{"compound": "conversion of surface-bound MoF₆ and Si(CH₃)₃ into surface-bound MoF₅ and SiF(CH₃)₃ on Mo(110)", "method": "optB88-vdW//rev-vdW-DF2", "remark": "this method puts whole depositions too far uphill; an adsorbed state has a lower form, perhaps behind a barrier", "energy change of the surface reaction, each species adsorbed on its own [eV]": -1.41}
{"compound": "Rh atom dissolved interstitially in amorphous LaAlO₃", "system": "+2 charge state, Fermi level at the middle of the gap, averaged over supercells using the most stable site in each", "method": "DD-PBE0 on r2SCAN geometries", "remark": "not checked against measurements; a learned potential made the glass", "solution energy relative to an isolated Rh atom [eV]": -2.77}
{"compound": "acetylacetone (enol) adsorbed on hydroxylated MgO(111), with 13.1 bridging OH per nm²", "system": "molecularly adsorbed at 1.09 per nm²", "method": "HSE06-D3//r2SCAN+rVV10", "remark": "not checked against measurements; at best metastable, as a reacted form is lower in r2SCAN+rVV10", "E_slab+ads − E_slab − E_ads,free [eV]": -0.71}
{"compound": "GaAl7N8", "space_group": "Cm", "system": "Br on N's site, an ordered alloy, on the 4b site with 3 Al + 1 Ga neighbours at a mean 1.90 Å, with the pure elements as reservoirs", "method": "rev-vdW-DF2 with HSE06 band edges", "remark": "a lower state may be missing; not converged with the cell's size; not checked against measurements", "formation energy for E_F in the middle of the band gap [eV]": 5.08, "stable charge state q at midgap E_F [e]": 2}
{"compound": "ZrSiO4", "space_group": "I41/amd", "system": "F on O's site next to interstitial H, charge -1, spin 1/2, about C1 symmetry, nucleus: O with 1 Si at 1.61 Å and 2 Zr at 2.20 to 2.23 Å, 2.23 Å from the atom with the most spin", "method": "HSE", "¹⁷O HFC principal value A_ii (lowest in magnitude) [MHz]": 0.22, "¹⁷O principal hyperfine coupling constant (middle by magnitude) [MHz]": 5.41, "principal component of A(¹⁷O) with the largest absolute value [MHz]": 5.84, "core-polarization contribution to the ¹⁷O isotropic hyperfine coupling constant [MHz]": 0.67}
{"compound": "intermediate of the gas-phase ligand exchange Ru(CH3)Cp(CO)2 + GeH4 → RuHCp(CO)2 + GeH3CH3", "system": "S = 0, its only reacting bonds being the original Ru–C and the newly formed Ru–H", "method": "PBE0-D3(BJ)//ωB97X-D3(BJ)", "remark": "not checked against measurements", "relative enthalpy at 298 K (vs. separated reactants) [kJ/mol]": 163.8}
{"compound": "diamond cubic Si", "space_group": "Fd-3m", "system": "Ga on Si's site next to Te on Si's site, charge 0, spin 1/2, about C3v symmetry, nucleus: Si with 4 Si at 2.36 Å, 4.48 Å from the atom with the most spin, mean of 3 alike, the higher in isotropic coupling's size of 2 such", "method": "HSE", "remark": "the cell is far too small for this state; sensitive to the k-mesh; the isotropic part lacks core polarization", "²⁹Si principal hyperfine coupling constant (smallest in magnitude) [MHz]": -22.7, "intermediate-magnitude principal value of the ²⁹Si hyperfine tensor [MHz]": -22.9, "largest-magnitude principal component of A(²⁹Si) [MHz]": -23.0}
{"compound": "α-germanium", "system": "S substitutional complexed with a lattice vacancy (SGe–VGe), net spin moment: 1 μB for charge -1, 0 μB for charge -2", "method": "HSE", "remark": "less sure for a partly filled level; depends on the cell's size; such energies were too low in their lab check", "vertical optical emission energy, conduction band to defect, charge -1 before capture [eV]": 0.28, "Franck-Condon photoionization energy for electron release from charge -2 [eV]": 0.39, "vertical emission energy for recombination of a valence band hole with the defect in charge state -2 [eV]": 0.40, "vertical hole photoionization energy of the defect in charge state -1 [eV]": 0.51}
{"compound": "zinc-blende gallium(III) phosphide", "system": "Mg-for-Ga substitution complexed with a P monovacancy (MgGa–VP), charge -3, spin 1/2, about Cs symmetry, nucleus: P with 4 Ga at 2.35 to 2.45 Å, 2.45 Å from the atom with the most spin, mean of 2 alike", "method": "HSE", "remark": "the isotropic part lacks core polarization", "isotropic hfcc a(³¹P) [MHz]": 27.4, "³¹P anisotropic hyperfine coupling constant b (A∥ = a + 2b) [MHz]": 3.79}
{"compound": "amorphous indium zinc oxide (In:Zn = 5:1 in atomic ratio) with interstitial oxygen", "system": "site mean", "method": "HSE06 + transition-state theory with r2SCAN prefactors", "remark": "a learned potential made the glass; not checked against measurements; it may sooner change its charge at most sites; a lower hop is often missed", "log10 k_hop, O-O bond passing to a different O pair via the lowest barrier, k in s⁻¹, q = 0, 100 °C": -7.0, "log10 k_hop, O-O bond passing to a different O pair via the lowest barrier, k in s⁻¹, q = 0, 250 °C": -1.3, "log10 k_hop, O-O bond passing to a different O pair via the lowest barrier, k in s⁻¹, q = 0, 400 °C": 2.0}
{"compound": "amorphous multicomponent oxide with In, Ga and Zn cations in a mole ratio of 5:1:3", "system": "Zn atom (bonded to 5 O; to 4 O without the defect; 2.74 Å from the defect) at interstitial H (charge +1; as a hydroxyl; nearest metals In at 2.5 Å, In at 2.6 Å, Zn at 2.6 Å, In at 2.7 Å and Zn at 2.7 Å)", "method": "LAK on r2SCAN geometries", "remark": "such values missed their lab check; a learned potential made the glass", "⁶⁷Zn quadrupolar coupling constant C_Q [MHz]": 24.6}
{"compound": "the gas-phase ligand exchange MoI4 + SiCl4 → MoClI3 + SiCl3I", "method": "transition-state theory with Eckart tunneling on ωB97M-V//ωB97X-D3(BJ)", "remark": "not checked against measurements", "log10 of the per-collision reaction probability at 100 °C in the high-pressure limit": -20.6, "log10 of the per-collision reaction probability at 200 °C in the high-pressure limit": -17.4, "log10 of the per-collision reaction probability at 300 °C in the high-pressure limit": -15.3, "log10 of the per-collision reaction probability at 400 °C in the high-pressure limit": -13.8}
{"compound": "aqueous cleavage of the Zn-O bond of Zn(OH)(H2O)2-OZn(OH)(H2O)2 (a cluster model of an oxide of In, Ga, Zn or Sn, such as IGZO or ITO) by HF2⁻ with NH4⁺", "system": "alternative to the lowest reaction path found, bond from metal to entering group formed first, 3 extra explicit waters, c(etchant) = 1 mol/L, etchant fragments already together", "method": "PBE0-D3(BJ)/SMD//B3LYP-D4", "remark": "this method missed its lab check; the metal has fewer neighbors than in many solids, so may react far more easily than its film; the metal may hold too few waters; ωB97M-V's barriers on metals are below measured ones; forms with a further bridge, which can be much lower, were left out", "ΔG‡ at 25 °C (maximum rise in G from the reactants or any prior minimum) [kJ/mol]": 71.3}
{"compound": "trimethylsilylated α-cristobalite SiO₂(101) (2.4 OSiMe3/nm², 2.4 OH/nm²)", "system": "surface Si atom (bonded to O and 2 C, and to F of the adsorbate; 1.4 Å below the adsorbate-free surface's top heavy atom) beside reacted SF4 (split into CH3F3S (with CH3 from the slab, with no bond to the surface) and F (on Si)), adsorption density 0.61 nm⁻²", "method": "r2SCAN+rVV10", "remark": "one of several forms of this termination; other products may be lower", "length of the Si–O bond [Å]": 1.65, "length of the Si–C bond [Å]": 1.84, "Si–F(ads) bond length [Å]": 1.61}
{"compound": "hydroxylated α-Al₂O₃(0001) surface with 15.3 nm⁻² of bridging OH", "system": "reaction O-SiH(NMe2)2* + H2O → O-SiH(NMe2)(OH)* + HNMe2 (co-reactant's ligand exchange; following O-H* + SiH(NMe2)3 → O-SiH(NMe2)2* + HNMe2; the grafted Si is bonded to one O of the surface), slab area 1.37 nm² per cell", "method": "r2SCAN+rVV10", "remark": "not checked against measurements", "pre-reaction adsorption energy (negative = energetically favorable) [eV]": -0.70, "E(separated products) − E(separated reactants) [eV]": -0.71, "ΔE_rxn from separated reactants to products still adsorbed on the surface [eV]": -1.37, "energy required to desorb the gaseous product [eV]": 0.66}
{"compound": "the reaction HCOOH* → COOH* + H* on Ir(211) precovered with 1.6 (EtCp) per nm²", "system": "1.82 nm² cell", "method": "rev-vdW-DF2", "remark": "this method missed its lab check on clean surfaces' barriers", "activation energy (E_a) relative to the adsorbed reactant state [eV]": 0.33, "E_TS − E(separately adsorbed products) [eV]": 1.37}
{"compound": "bare (0001) facet of β-phase Si₃N₄", "system": "band of the antisymmetric C-H stretch of CH3 bonded to N (the 3rd highest in wavenumber of 3 such; one mode per cell) at the reacting site after the step SiMe3(NMe2) → SiMe3* + NMe2*, supercell cross-section 1.5 nm²", "method": "r2SCAN+rVV10", "remark": "not checked against measurements; the product may have lower forms", "infrared band strength per cell for out-of-plane polarisation [km/mol]": 4.8}
{"compound": "protolytic elimination of HCl from Nb(NH₂)₂Cl₃ + NH₃ to form Nb(NH₂)₃Cl₂ in the gas phase", "method": "PW6B95-D3(BJ)//ωB97X-D3(BJ)", "remark": "the same calculation in ωB97M-V missed its lab check on transition metals' reaction enthalpies", "ΔH_rxn at 298 K [kJ/mol]": 65.3}
{"compound": "a free-standing (-111) film of 6 cation layers cut from monoclinic (P21/c) Hf0.5Zr0.5O2", "system": "Hf and Zr in alternate planes, with 2 H2O taken up on each face, doped with 2 Gd for Hf and 1 O vacancy per 44 Å² cell, dopants in the outermost cation layer at the face with the higher vacuum level before doping", "method": "PBEsol on r2SCAN+rVV10 geometries", "remark": "not checked against measurements", "energy to dissolve cubic bixbyite Gd₂O₃ in the host and precipitate monoclinic HfO₂ [eV per Gd]": -0.199}
{"compound": "Ir atom dissolved interstitially in amorphous Al₂SiO₅", "system": "+2 charge state, Fermi level at the middle of the gap, averaged over supercells using the most stable site in each", "method": "DD-PBE0 on r2SCAN geometries", "remark": "not checked against measurements; a learned potential made the glass", "solution energy relative to an isolated Ir atom [eV]": -2.19}
{"compound": "the aqueous conversion of [Fe(C4H5NO4)(H2O)3]⁺ (distorted octahedral, sextet, ligand bound by 1 amine N and 2 carboxyl O) to [Fe(C4H5NO4)(H2O)4]⁺ (capped trigonal prismatic, sextet, ligand bound by 1 amine N and 2 carboxyl O)", "system": "balanced by liquid water; ligand, in any protonation state: iminodiacetate", "method": "LC-ωPBE-D3(BJ)/SMD//B3LYP-D4 with no outer waters", "remark": "not checked against measurements", "Gibbs energy change under standard-state conditions at 25 °C [kJ/mol]": 32.1}
{"compound": "the gas-phase protolysis GaF2I + HI → GaFI2 + HF", "method": "transition-state theory with Eckart tunneling on ωB97M-V//ωB97X-D3(BJ)", "remark": "this method missed its lab check on rates; overstated, as the saddle lies below the reactants", "common logarithm of the high-pressure limiting rate coefficient in cm³ molecule⁻¹ s⁻¹ at 100 °C": -11.7, "common logarithm of the high-pressure limiting rate coefficient in cm³ molecule⁻¹ s⁻¹ at 200 °C": -12.0, "common logarithm of the high-pressure limiting rate coefficient in cm³ molecule⁻¹ s⁻¹ at 300 °C": -12.1, "common logarithm of the high-pressure limiting rate coefficient in cm³ molecule⁻¹ s⁻¹ at 400 °C": -12.2}
{"compound": "Co atom dissolved interstitially in amorphous MgSiO₃", "system": "lowest-energy site per supercell, averaged over supercells", "method": "r²SCAN", "remark": "not checked against measurements; a learned potential made the glass", "(2+/1+) CTL above the VBM [eV]": 1.98, "(1+/1-) CTL above the VBM [eV]": 3.49}
{"compound": "cubic scandium(III) oxide", "system": "N-for-O substitution (NO), net spin moment: 0 μB for charge +1, 1 μB for charge 0", "method": "r²SCAN", "remark": "a lower electronic state was found; the carrier changes its orbital on the way; one vibration describes it poorly; such barriers missed their lab check, and real ones can be far lower", "classical barrier to hole trapping by the defect in charge state 0, from configuration-coordinate curves [eV]": 0.24}